Calculated properties

crystal	case	method	remark	log10(reaction probability per collision from the gas) at 300 °C, site blocking by the layer ignored
H$_2$O* → OH* + H* on EtCp-precovered Mo(110) (2.3 EtCp/nm²)	periodic surface cell of 1.75 square nanometres	harmonic transition-state theory on optB88-vdW//rev-vdW-DF2	the same calculation in rev-vdW-DF2 missed its lab check on clean surfaces' barriers; any barrier to entering the layer is left out	-1.3
CH$_3$CH$_2$I* → CH$_2$CH$_2$I* + H* on ethylbenzene-precovered Ru(0001) (1.3 molecules/nm²)	1.59 nm² cell, PhEt: ethylbenzene	harmonic transition-state theory on rev-vdW-DF2	this method missed its lab check on clean surfaces' barriers; any barrier to entering the layer is left out; may be too fast, as any rise to the separated fragments isn't counted; a reactant or product has no intact minimum; further bonds break past the saddle	0.0
IrH(CO)$_4$* → Ir(CO)$_4$* + H* on Ir(111) already carrying 5.8 × 10¹⁴ CO/cm²	periodic surface cell of 1.03 square nanometres	harmonic transition-state theory on RPBE//rev-vdW-DF2	the layer rearranges into a higher form than its reference, and a lower one may exist; only an estimate, as no saddle converged; may be too fast, as any rise to the separated fragments isn't counted	-8.6